DFT results

Compound, Functional, Remark, Result
Re(10-10)/ML ZrSe3 contact, r2SCAN+rVV10 with HSE06 band edges, "the sheet didn't stay whole; this method failed a lab check: a barrier's change between two contacts, against spectra", Ec − EF at the interface 0.085 eV; EF − Ev at the interface 1.139 eV
"P-4m2 AlGaAs2(100) [zincblende (110)] on P-4m2 AlInP2(112) [zincblende (110)], fit 3", r2SCAN+rVV10, not checked against measurements, valence band offset ΔEv (positive if lower in AlInP2) 0.37 eV; conduction band offset ΔEc (positive if lower in AlInP2) -0.06 eV
TiGe2 deposited on InGaP2(001), r2SCAN, -, interfacial energy γ 0.68 J/m²
BPO4(100) (I-4)/Ga2AsP(112) (P-4m2) [zincblende (110)], r2SCAN+rVV10 with HSE06 band edges, -, valence band offset ΔEv (positive if lower in Ga2AsP) -6.34 eV; conduction band offset ΔEc (positive if lower in Ga2AsP) 1.54 eV
W(110) (Pm-3n)/BN(110) (F-43m) contact, r2SCAN+rVV10 with HSE06 band edges, this method failed a lab check: a barrier's change between two metals on one substrate, Ec − EF at the interface 3.03 eV; EF − Ev at the interface 2.76 eV
Hf3Si2 deposited on InP(100), r2SCAN, -, interfacial energy γ 0.10 J/m²
P6/mmm ThNi2(10-10) on P-4m2 InGaP2(100) [zincblende (110)], r2SCAN+rVV10 with HSE06 band edges, this method failed a lab check: a barrier's change between two metals on one substrate, Ec − EF at the interface 0.57 eV; EF − Ev at the interface 1.21 eV
PtTe2/ML WSe2 contact, r2SCAN+rVV10, -, unrelaxed W_sep 0.282 J/m²; interfacial separation d_int 3.552 angstrom; contact work function 4.413 eV; vacuum level change (sheet-covered minus bare surface) -0.044 eV
Hf2Cu deposited on 3C-SiC(110), r2SCAN with HSE06 band edges, this method failed its lab check, Ec − EF at the interface 0.41 eV; EF − Ev at the interface 1.81 eV
Ti2AlC(0001) (P6_3/mmc) on top of 6H SiC(0001)B, r2SCAN+rVV10, -, closest atomic contact across the interface 2.29 angstrom; potential step due to the interface dipole -0.22 eV
Mg on amorphous HfSiO4, r2SCAN with HSE06 band edges, a learned potential made the glass; doubtful, EF − Ev at the interface 5.159 eV
WIr deposited on ZnS(110), r2SCAN, -, interfacial energy γ 1.82 J/m²
TiAlN2(001) (P4/mmm) [rock salt (100)]/Ca4Al6O13(100) (I-43m) contact, r2SCAN+rVV10 with HSE06 band edges, this method failed a lab check: a barrier's change between two metals on one substrate, Ec − EF at the interface 0.65 eV; EF − Ev at the interface 4.95 eV
Cmcm ScGe(010) on R3m BaTiO3(11-20), r2SCAN+rVV10, -, closest atomic contact across the interface 1.96 angstrom; potential step due to the interface dipole -0.72 eV
V3Pt deposited on InGaP2(001), r2SCAN, -, interfacial energy γ 0.22 J/m²
ZrNi2Si2 deposited on β-Ga2O3(001), r2SCAN with HSE06 band edges, this method failed its lab check, Ec − EF at the interface 0.24 eV; EF − Ev at the interface 3.94 eV
"crystalline Ir3Zn on a-HfO2, with 2 O/nm² at the interface", r2SCAN with HSE06 band edges, a learned potential made the glass; doubtful, EF − Ev at the interface 2.665 eV
TaB2 on GaN(10-10), r2SCAN with HSE06 band edges, this method failed its lab check, Ec − EF at the interface 0.57 eV; EF − Ev at the interface 2.58 eV
a-Ti0.9B0.1O1.42N0.35–GaN interface, r2SCAN with hybrid band edges, a learned potential made the glass; this method failed a lab check: barrier for electrons, conduction-band offset ΔEc (barrier for electrons) 0.304 eV
I-4 Zr3Te(110) on I4/mmm Ba4Sb2O(001), r2SCAN+rVV10 with HSE06 band edges, this method failed a lab check: a barrier's change between two metals on one substrate, Ec − EF at the interface 0.07 eV; EF − Ev at the interface 0.89 eV
P63/mmc Ta2GaC(0001) on P-4m2 Ga2AsP(112) [zincblende (110)], r2SCAN+rVV10 with HSE06 band edges, this method failed a lab check: a barrier's change between two metals on one substrate, Ec − EF at the interface 0.73 eV; EF − Ev at the interface 1.03 eV
Tc(10-11) (P6_3/mmc) on top of Cu3Al(001) (Pmmn), r2SCAN+rVV10, -, work of separation (WoS) 4.15 J/m²; closest atomic contact across the interface 2.50 angstrom; work function difference (Tc minus Cu3Al) 0.36 eV
RhW on a-SiO2, r2SCAN with HSE06 band edges, a learned potential made the glass; doubtful, EF − Ev at the interface 4.876 eV
TaAs(001) (I4_1md)/Bi12GeO20(100) (I23) contact, r2SCAN+rVV10 with HSE06 band edges, this method failed a lab check: a barrier's change between two metals on one substrate, EF − Ev at the interface 2.33 eV
junction between BaSn0.25Zr0.75O3 and BaZrO3 on BaZrO3(001), a dielectric-dependent hybrid + spin-orbit coupling, this method failed a lab check: barrier for electrons, conduction band offset ΔEc (positive if lower in BaSn0.25Zr0.75O3) -0.193 eV
junction between Sr0.5Pb0.5Hf0.75Sn0.25O3 and Pb0.5Ba0.5ZrO3 on Sr0.5Pb0.5Hf0.75Sn0.25O3(001), a dielectric-dependent hybrid + spin-orbit coupling, this method failed a lab check: barrier for electrons, conduction band offset ΔEc (positive if lower in Sr0.5Pb0.5Hf0.75Sn0.25O3) -0.244 eV
crystalline Zr3ScN4 on amorphous Al2O3 with 7 O/nm² between them, r2SCAN with HSE06 band edges, a learned potential made the glass; doubtful, EF − Ev at the interface 3.039 eV
MoO2(10-1) (P2_1/c) on top of CoF2(101) (P4_2/mnm), r2SCAN+rVV10, this method failed a lab check: work of separation, work of separation (WoS) 2.30 J/m²
HfB2 deposited on AlP(001), r2SCAN with HSE06 band edges, this method failed a lab check: a barrier's change between two contacts on one III–V crystal; this method failed a lab check: a barrier's change between two nitrides or other such compounds on Si or Ge, Ec − EF at the interface 0.53 eV; EF − Ev at the interface 1.72 eV
Ag(111)/ZrO2-terminated BaZrO3(001) interface, r2SCAN+rVV10 with HSE06 band edges, -, Ec − EF at the interface 1.80 eV
junction between GaN and In0.125Al0.625Ga0.25N on Al0.25Ga0.75N(0001), HSE06 + spin-orbit coupling, this method failed a lab check: barrier for holes, valence band offset ΔEv (positive if lower in In0.125Al0.625Ga0.25N) 0.263 eV
Mo3S4 deposited on InAs(100), r2SCAN, -, interfacial energy γ 0.50 J/m²